formula  symmetry  theory  average volume per atom [Å3/atom]
Pb6 Se1 Te5  P-3m1  DFT-PBEsol  32